Calculated properties

compound & symmetry & case & theory & result \\
\hline
Hf2GaC & P63/mmc & - & DFT (r2SCAN) & electronic density of states near the Fermi level (within about 0.2 eV) 0.268 states/eV per atom \\
CuGe$_2$As$_3$ & Imm2, #44 & - & PBEsol+D3(BJ) & electronic density of states near the Fermi level (within about 0.2 eV) 0.119 states/eV per atom \\
Ti2TaMo3 & P2/m & - & LAK & electronic density of states near the Fermi level (within about 0.2 eV) 1.083 states/eV per atom \\
Ti$_3$Sn intermetallic & Pm-3m, #221 & under uniaxial strain of +1% in the [111] direction, other dimensions fixed & WC & electronic density of states near the Fermi level (within about 0.2 eV) 1.511 states/eV per atom \\
γ-TiAl & P4/mmm & - & DFT (LDA) & electronic density of states near the Fermi level (within about 0.2 eV) 0.934 states/eV per atom; avg. Fermi velocity v$_F$ 3.616 10⁵ m/s; polarization-averaged intraband plasma energy 4.867 eV; in-plane Drude plasma frequency 5.042 eV; Drude plasma energy ħω_p along the c axis 4.494 eV; direction-averaged ρλ 8.688 10⁻¹⁶ Ω m² \\
FeCo4Ga3 & P4/mmm & - & HSE12s & electronic density of states near the Fermi level (within about 0.2 eV) 0.244 states/eV per atom; spin polarization near the Fermi level -23.01 %; maximum local spin moment 3.555 Bohr magnetons \\
VTi$_3$C$_2$Si$_2$ & Pmm2, #25 & - & hybrid DFT (HSE06) & electronic density of states near the Fermi level (within about 0.2 eV) 0.348 states/eV per atom \\
gold selenide (AuSe$_2$) & P6$_3$/mmc, #194 & - & hybrid DFT (HSE06) & electronic density of states near the Fermi level (within about 0.2 eV) 0.367 states/eV per atom \\
Mo$_5$W$_3$ intermetallic & Cmmm, #65 & - & DFT (r2SCAN) & electronic density of states near the Fermi level (within about 0.2 eV) 0.450 states/eV per atom \\
SrPdCu4 & P-6m2 & - & PBEsol+SOC & electronic density of states near the Fermi level (within about 0.2 eV) 0.296 states/eV per atom \\
Sc$_3$Zr intermetallic & P4/mmm, #123 & - & DFT (LDA) & electronic density of states near the Fermi level (within about 0.2 eV) 1.415 states/eV per atom; avg. Fermi velocity v$_F$ 2.382 10⁵ m/s; arithmetic mean of the Voigt and Reuss shear moduli 31.38 GPa; polycrystalline Young's modulus (Hill) 81.57 GPa; second-order elastic constant C$_{11}$ 121.1 GPa; second-order elastic constant C$_{12}$ 26.66 GPa \\
niobium molybdenum nitride (NbMoN$_2$) & Pnnm, #58 & - & OFR2 & electronic density of states near the Fermi level (within about 0.2 eV) 0.449 states/eV per atom \\
Ni$_2$CuGa intermetallic & P4/mmm, #123 & under +6.75% shear between [110] and [001] & HSEsol & electronic density of states near the Fermi level (within about 0.2 eV) 0.214 states/eV per atom; strain-induced change in total energy 19.68 meV/atom; tangential stress 8.406 GPa \\
CaScAg2Pb2 & P-3m1 & - & hybrid DFT (HSE06) & electronic density of states near the Fermi level (within about 0.2 eV) 0.373 states/eV per atom \\
Sc$_5$Co$_4$Ni intermetallic & P4/mmm, #123 & under uniaxial strain of +0.8% in the [100] direction & DFT (r2SCAN) & electronic density of states near the Fermi level (within about 0.2 eV) 0.386 states/eV per atom; spin polarization near the Fermi level 27.38 %; maximum local spin moment 1.145 Bohr magnetons; strain-induced change in total energy 0.539 meV/atom; uniaxial tensile stress (negative in compression) 1.386 GPa \\
titanium zinc gallium germanide (Ti$_3$ZnGa$_3$Ge$_2$) & P-62m, #189 & - & DFT-PBEsol & electronic density of states near the Fermi level (within about 0.2 eV) 0.585 states/eV per atom; arithmetic mean of the Voigt and Reuss shear moduli 38.12 GPa; polycrystalline Young's modulus (Hill) 103.3 GPa; second-order elastic constant C$_{11}$ 170.7 GPa; second-order elastic constant C$_{12}$ 115.1 GPa; second-order elastic constant C$_{13}$ 80.85 GPa \\